{"formula": "molybdenite (molybdenum disulfide)", "sg": "P6_3/mmc", "case": "point defect Ge_S, in the growth that favours it most, with chemical potentials relative to the elements of -0.18 eV for Ge and -1.4 eV for S", "xc": "r²SCAN+rVV10 with HSE06 band edges", "remark": "not checked against measurements", "formation energy with Fermi level at valence band top (charge 0) [eV]": 2.52, "formation energy with Fermi level at valence band top (charge -1) [eV]": 2.55, "formation energy with Fermi level at valence band top (charge -2) [eV]": 3.55, "formation energy with Fermi level in mid gap [eV]": 1.81}
{"formula": "a free-standing (-111) film of 6 cation layers cut from monoclinic (P21/c) ZrO2", "case": "bare, doped with 1 Al for Zr and 1 interstitial H per 44 Å² cell, dopants in the outermost cation layer", "xc": "r²SCAN+rVV10", "remark": "not checked against measurements; the k-mesh can miss a band edge", "ionisation energy (face near the dopants) [eV]": 6.64, "ionisation energy (far face) [eV]": 6.85, "electron affinity (face near the dopants) [eV]": 2.71, "electron affinity (far face) [eV]": 2.92, "calculated band gap (counting any surface states) [eV]": 3.9}
{"formula": "reaction Ru(PhEt)(chd)(g) + 5/2 CH3OH(g) → Ru(s) + 7 C2H4(g) + 5/2 CO(g)", "case": "PhEt: ethylbenzene, chd: 1,3-cyclohexadiene", "xc": "ωB97M-V with measured sublimation enthalpies", "remark": "this method missed its lab check", "reaction enthalpy at 298 K [eV]": 3.81}
{"formula": "Nb3Si2", "sg": "P4/mbm", "xc": "rev-vdW-DF2", "highest phonon frequency, without LO-TO splitting [cm-1]": 456, "zero-point energy [eV/atom]": 0.045, "vibrational entropy at 298 K per mole of formula units [J/(mol K)]": 126.3}
{"formula": "vacancy-compensated Sc-doped Pca2₁ Hf0.5Zr0.5O2, Sc on 6.25% of cation sites and vacancies on 1.56% of O sites", "case": "(001) film at +2% biaxial strain, one quasi-random Hf15Zr15Sc2O63 cell, uniform polarization reversal through the tetragonal structure", "xc": "r²SCAN", "remark": "not checked against measurements; the tetragonal structure is distorted", "energy of the reversed state relative to the start, with the dopants left in place [meV per formula unit]": 7.0, "spontaneous polarization (half the charge switched along c) [μC/cm²]": 40.6}
{"formula": "the gas-phase dissociation AcOEt⁺ → CH3C(O)OCH2⁺ + CH3", "case": "parent molecule: ethyl acetate", "xc": "ωB97M-V//ωB97X-D3(BJ)", "remark": "not checked against measurements", "dissociation energy at 0 K [eV]": 1.05}
{"formula": "gaseous Mo(tBu)Cl5", "case": "name: (tert-butyl)pentachloromolybdenum", "xc": "ωB97M-V//ωB97X-D3(BJ)", "remark": "spin-contaminated; lacks the spin-orbit correction; the neutral has a lower form", "change in the anion's energy on relaxing from the neutral's geometry (the anion is rearranged) [eV]": -0.63}
{"formula": "an antiparallel bilayer of HfS2 with its upper layer shifted 1/6 of the cell's long diagonal from AbC CbA stacking", "case": "under a vertical pressure of 8 GPa, sites lettered from the bottom, anions in capitals, AbC AcB is at 1/3", "xc": "r²SCAN+rVV10", "remark": "not checked against measurements", "energy (enthalpy) relative to AbC AcB stacking [meV per unit cell]": 174.16, "interlayer spacing between the facing atomic planes [Å]": 2.778, "electrostatic potential step (vacuum above minus below) [mV]": 14.8}
{"formula": "anatase titanium dioxide", "sg": "I4_1/amd", "case": "(N_O–H_i) defect complex, charge 0, Cs symmetry", "xc": "RPBE at r²SCAN's lattice", "distance H···O (to the nearest acceptor that the defect's H faces) [Å]": 2.214, "bond length N-H (at the defect) [Å]": 1.030}
{"formula": "gas-phase dissociation WEtCl5⁻ → WEtCl4 + Cl⁻", "xc": "ωB97M-V//ωB97X-D3(BJ)", "remark": "not checked against measurements; far from the other functionals", "dissociation energy at 0 K [eV]": 2.14}
{"formula": "BN adsorbed on Ni-terminated δ-Ni2Si(100) (axes b < a < c)", "xc": "rev-vdW-DF2", "net Bader charge on the adsorbate [e]": -1.05, "work function change on adsorption (one adsorbate per 1.05 nm²) [eV]": 0.20, "highest harmonic wavenumber of the adsorbate [cm-1]": 1343}
{"formula": "OH/NH-terminated β-Si3N4(0001) (6.0 OH/nm², 6.0 NH/nm²)", "case": "etch step (*N)2(*NH)SiF + H2O(g) → (*N)2SiF(OH)···*NH2 (H2O adding across the Si-N back bond (to *NH)), 1.50 nm² cell", "xc": "RPBE//r²SCAN+rVV10", "remark": "r2SCAN+rVV10 missed its lab check on barriers; the surface is metastable, as it has a lower form", "activation barrier (from the adsorbed state) [eV]": 2.15, "transition-state energy (relative to the separated reactants) [eV]": 1.97, "reverse barrier [eV]": 0.71}
{"formula": "180° DW on (10-10) in wurtzite-type ZnO", "case": "the zigzag inversion boundary IDB*, at -3% biaxial strain across the polar axis", "xc": "r²SCAN+rVV10", "remark": "not checked against measurements; small changes of the gap are unreliable", "calculated band gap (of a single domain, on the supercell's k-mesh) [eV]": 1.2, "calculated band gap (with the walls, on the supercell's k-mesh) [eV]": 1.1, "valence band edge relative to a single domain's [eV]": 0.07, "conduction band edge relative to a single domain's [eV]": 0.05}
{"formula": "monoclinic hafnium oxide", "case": "(F_O–H_i) defect complex, in its lowest form at each charge", "xc": "DD-r²SCAN", "remark": "the pair may not be bound; not checked against measurements", "relaxation volume (charge +2, Fermi level at the valence band top) [Å³]": -0.7, "relaxation volume (charge +2, Fermi level at the conduction band bottom) [Å³]": 1.8, "slope of the formation energy with tensile biaxial strain in the (001) plane (charge +2, Fermi level at the valence band top) [meV/%]": -33, "slope of the formation energy with tensile strain under uniaxial stress along [100] (charge +2, Fermi level at the valence band top) [meV/%]": 61}
{"formula": "diamond cubic Si", "sg": "Fd-3m", "case": "Cd on Si's site, charge -1, spin 1/2, about Cs symmetry, nucleus: Cd with 4 Si at 2.48 to 2.61 Å, part of the defect, 2.61 Å from the atom with the most spin", "xc": "r²SCAN on HSE06 geometries", "remark": "sensitive to the k-mesh", "net spin on the atom (in its Voronoi cell) [electrons]": 0.112}
{"formula": "gaseous Bi(vinyl)2", "case": "name: divinylbismuth", "xc": "ωB97X-D3(BJ)", "zero-point energy [eV]": 2.261}
{"formula": "the reaction SiBrCl2* → SiBrCl* + Cl* on Si-terminated tetragonal MoSi2(112)", "xc": "rev-vdW-DF2", "remark": "the saddle is mainly another motion than the bond's breaking", "Cl-Si distance in the transition state (breaking bond) [Å]": 2.22, "magnitude of the transition state's imaginary frequency (rigid slab) [cm-1]": 6, "net Bader charge on the adsorbate in the transition state [e]": -0.44, "zero-point correction to the forward barrier [eV]": -0.02}
{"formula": "a-In–Ga–Zn–O with cation ratio In:Ga:Zn = 4:2:3", "case": "In atom (bonded to 4 O; to 5 O without the defect; 3.82 Å from the defect) at an O vacancy holding one H (charge -1; as H on metal; the missing O was bonded to 1 In, 1 Ga and 2 Zn; nearest metals Ga at 1.7 Å, Zn at 2.1 Å, In at 2.5 Å, Zn at 2.9 Å and Zn at 3.5 Å)", "xc": "r²SCAN", "remark": "such values missed their lab check, which had only other elements; a learned potential made the glass; it may ionize in a larger cell; metals trap two of the electrons, and in HSE06 such forms are almost never as stable as charge +1", "quadrupole coupling C_Q of ¹¹⁵In [MHz]": 259, "field-gradient asymmetry η": 0.73}
{"formula": "gaseous NbO(NH2)2", "case": "name: diamidooxoniobium", "xc": "B2GP-PLYP-D3(BJ)//ωB97X-D3(BJ)", "remark": "not checked against measurements", "vertical ionization energy [eV]": 7.17, "adiabatic ionization energy [eV]": 6.90, "vertical electron affinity [eV]": 0.53, "adiabatic electron affinity [eV]": 0.64, "anion vertical detachment energy [eV]": 0.61}
{"formula": "amorphous In-Zn oxide (In:Zn = 1:1)", "case": "O atom (bonded to 3 In and 1 Zn; 3.80 Å from the defect) at interstitial H (charge +1; as a hydroxyl; nearest metals Zn at 2.4 Å, Zn at 2.6 Å, In at 2.6 Å, In at 2.8 Å and In at 3.0 Å)", "xc": "r²SCAN", "remark": "such values missed their lab check; a learned potential made the glass", "quadrupole coupling C_Q of ¹⁷O [MHz]": -1.50, "field-gradient asymmetry η": 0.59}
{"formula": "reactant complex of the gas-phase reaction Hf(CH3)2Cp2 + Si(OH)(CH3)(OSiH3)2 → Hf(OSi(CH3)(OSiH3)2)(CH3)2Cp + CpH", "case": "singlet; second reactant: a molecular model of a silanol beside a methyl; surface modeled: a low-k organosilicate", "xc": "PBE0-D3(BJ)//ωB97X-D3(BJ)", "remark": "not checked against measurements", "enthalpy at 298 K relative to the separated reactants [kJ/mol]": -28.2}
{"formula": "gas-phase DEA pathway of WCl4(OH) with WCl4⁻ as the ionic fragment and OH as the neutral fragment", "xc": "B2GP-PLYP-D3(BJ)//ωB97X-D3(BJ)", "remark": "not checked against measurements", "thermochemical threshold energy at 0 K [eV]": 1.51}
{"formula": "neutral complex [Si(C6H5O2)(OH)3] in water", "case": "tetrahedral, singlet, ligand bound by 1 phenolic O, protonated at phenolic O; ligand, in any protonation state: catecholate", "xc": "ωB97M-V/SMD//B3LYP-D4 with no outer waters", "HOMO energy [eV]": -8.498, "LUMO energy (may be a diffuse state) [eV]": 0.667, "continuum solvation energy [kJ/mol]": -75.9, "dipole moment [D]": 6.93}
{"formula": "dried amorphous SiO2, with strained, exposed Si and 1.4 free OH per nm²", "case": "surface Si atom (bonded to 3 O, and to S of the adsorbate; 1.0 Å below the adsorbate-free surface's top heavy atom) beside reacted EtSH (split into C2H5S (on Si) and H (on O)), coverage 0.69 per nm²", "xc": "r²SCAN+rVV10", "remark": "one small patch, and a learned potential made the glass; the surface is metastable, as it has a lower form; other products may be lower", "shortest bond length Si-O [Å]": 1.64, "longest bond length Si-O [Å]": 1.65, "bond length Si-S (to the adsorbate) [Å]": 2.14}
{"formula": "isolated zirconium atom on a free-standing hexagonal BN monolayer with a single boron vacancy", "case": "where it lands, in a periodic sheet of 71 atoms", "xc": "r²SCAN+rVV10", "highest filled level relative to the vacuum (on the atom's side) [eV]": -3.33, "lowest empty level relative to the vacuum (on the atom's side) [eV]": -2.21}
{"formula": "polar orthorhombic (Pca21) ZrO2 with Y on 12.5% of the cation sites and Mo on 6.25% of the cation sites", "case": "stress-free, one quasi-random Zr26Y4Mo2O64 cell, uniform polarization reversal through the tetragonal structure", "xc": "r²SCAN+rVV10", "remark": "this method missed its lab check; the path passes a structure below both polar states; probably an upper bound; real films switch at far lower fields", "intrinsic coercive field from the path's steepest slope (forward) [MV/cm]": 9.3, "intrinsic coercive field from the path's steepest slope (backward) [MV/cm]": 10.7}
{"formula": "the reactant complex of the gas-phase ligand exchange Ru(Me-amd)2(CO)2 + AlH3 → RuH(Me-amd)(CO)2 + AlH2(Me-amd)", "case": "singlet; Me-amd: N,N'-dimethylacetamidinate", "xc": "r²SCAN-D4//ωB97X-D3(BJ)", "remark": "not checked against measurements", "enthalpy at 298 K relative to the separated reactants [kJ/mol]": -118.2}
{"formula": "B2 PdAl", "sg": "Pm-3m", "case": "averaged over orientations, single crystal with fully diffuse surfaces", "xc": "r²SCAN with spin–orbit coupling + a Boltzmann size-effect model", "remark": "not checked against measurements; its bulk resistivity comes from a calculation that missed its lab check", "thin-film resistivity at 295 K (5 nm thick) [μΩ cm]": 15.8, "thin-film resistivity at 295 K (10 nm thick) [μΩ cm]": 11.9, "thin-film resistivity at 295 K (20 nm thick) [μΩ cm]": 9.74, "thin-film resistivity at 295 K (50 nm thick) [μΩ cm]": 8.34}
{"formula": "pair of neutral F and Na atoms in vacuum", "case": "lowest electronic state found, the interaction energy over the bare nuclei's repulsion", "xc": "scalar-relativistic r²SCAN", "remark": "not checked against measurements", "screening function (1.4 Å apart)": -0.000564, "screening function (1.5 Å apart)": -0.00271}
{"formula": "OH adsorbed on PtSi(011) with Si termination (axes b < a < c)", "case": "1.58 nm² cell", "xc": "RPBE//rev-vdW-DF2", "remark": "not checked against measurements; the surface itself rearranges; lies above a mixture of thinner and denser layers in rev-vdW-DF2; may be far too high, as forms that rebuild the surface were set aside", "mean formation energy per adsorbate (10.8 per nm², against H2O(g) and H2(g)) [eV]": -0.54, "mean formation energy per adsorbate (12.0 per nm², against H2O(g) and H2(g)) [eV]": -0.45}
{"formula": "antipolar Pbca phase of ZrO2 with Dy substituted on 6.25% of the cation sites and 1.56% of the O sites vacant for charge compensation", "case": "stress-free, one quasi-random Zr30Dy2O63 cell", "xc": "LDA", "remark": "not checked against measurements", "energy relative to the polar Pca21 phase [meV per formula unit]": -8.4}
{"formula": "aqueous conversion of [Cd(H2O2)(OH)2(H2O)2] (distorted square pyramidal, singlet, ligand bound by 1 OH, protonated at O and coordinated O) to [Cd(HO2)(OH)(H2O)3] (square pyramidal, singlet, ligand bound by 1 O, protonated at O)", "case": "balanced by liquid water; ligand, in any protonation state: peroxide", "xc": "PBE0-D3(BJ)/SMD//B3LYP-D4 with no outer waters", "remark": "not checked against measurements", "standard Gibbs energy change at 25 °C [kJ/mol]": 1.3}